Formula & Space group & System & Functional & Result \\
\hline
hexagonal VCoGe (vanadium cobalt germanide) & P63/mmc, #194 & (0001) in-plane biaxial strain of -2.4%, no out-of-plane cell relaxation & DFT-PBEsol & energy relative to the unstrained cell 25.74 meV/atom; mean in-plane stress, positive in tension -15.12 GPa \\
CV2 & P-3m1 & +3% uniaxial strain along [0001] & GFN1-xTB (tight binding) & energy relative to the unstrained cell 6.505 meV/atom; uniaxial stress, positive in tension 5.175 GPa \\
orthorhombic Ti2GaGe3 (titanium gallium germanide) & Amm2, #38 & (001) in-plane biaxial strain of +2.4%, no out-of-plane cell relaxation & hybrid DFT (HSE06) & energy relative to the unstrained cell 18.14 meV/atom; mean in-plane stress, positive in tension 7.225 GPa \\
monoclinic Cd2Hg2SeS2Te & Pm, #6 & uniaxially strained by -2% along [010] & SevenNet-l3i5 (machine-learned potential) & energy relative to the unstrained cell 1.292 meV/atom; uniaxial stress, positive in tension -0.691 GPa \\
orthorhombic SrO2 (strontium oxide) & Cmcm, #63 & (001) in-plane biaxial strain of +2%, no out-of-plane cell relaxation & DFT (r2SCAN) & energy relative to the unstrained cell 5.983 meV/atom; mean in-plane stress, positive in tension 2.579 GPa \\
Ge3Si5 & P-4m2 & +1.2% biaxial strain in the (110) plane & Tersoff (force field) & energy relative to the unstrained cell 2.770 meV/atom; mean in-plane stress, positive in tension 1.744 GPa \\
tetragonal PdCo8 intermetallic & I4/mmm, #139 & (001) in-plane biaxial strain of +3%, no out-of-plane cell relaxation & SevenNet-0 (machine-learned potential) & energy relative to the unstrained cell 24.59 meV/atom; mean in-plane stress, positive in tension 10.80 GPa \\
rhombohedral ScAlN2 (scandium aluminum nitride) & R-3m, #166 & shear strain of +2.25% between the [1-100] and [11-20] directions & MACE-MPA-0 (machine-learned potential) & energy relative to the unstrained cell 2.461 meV/atom; shear stress 3.506 GPa \\
trigonal CdZnS2 (cadmium zinc sulfide) & P3m1, #156 & -1% isotropic strain within the (0001) plane & MACE-MPA-0 (machine-learned potential) & energy relative to the unstrained cell 1.561 meV/atom; mean in-plane stress, positive in tension -1.096 GPa \\
monoclinic W4SeTe7 & Cm, #8 & +1.6% uniaxial deformation along [001], cell otherwise fixed & rVV10 & energy relative to the unstrained cell 2.530 meV/atom; uniaxial stress, positive in tension 1.916 GPa \\
rhombohedral BaTiO3 & - & +1.6% isotropic strain within the (11-20) plane & DFT (LDA) & energy relative to the unstrained cell 5.615 meV/atom; mean in-plane stress, positive in tension 4.501 GPa \\
Ti2NbV2Fe & C2/m & -3% biaxial strain in the (100) plane & r2SCAN+rVV10 & energy relative to the unstrained cell 24.01 meV/atom; mean in-plane stress, positive in tension -8.757 GPa \\
trigonal Ba3SrNb2O9 (barium strontium niobium oxide) & P-3m1, #164 & uniaxially strained by +1% along [11-20] & DFT (r2SCAN) & energy relative to the unstrained cell 0.747 meV/atom; uniaxial stress, positive in tension 1.523 GPa \\
orthorhombic CuGaSeTe & I212121, #24 & +0.8% isotropic strain within the (100) plane & r2SCAN+rVV10+SOC & energy relative to the unstrained cell 0.771 meV/atom; mean in-plane stress, positive in tension 0.631 GPa \\
rhombohedral BaGa intermetallic & R-3m, #166 & uniaxially strained by -1.5% along [11-20] & hybrid DFT (HSE06) & energy relative to the unstrained cell 1.297 meV/atom; uniaxial stress, positive in tension -0.814 GPa \\
monoclinic Mg6SSe2Te3 & Pm, #6 & -2.4% isotropic strain within the (100) plane & DFT-PBEsol & energy relative to the unstrained cell 6.128 meV/atom; mean in-plane stress, positive in tension -1.416 GPa \\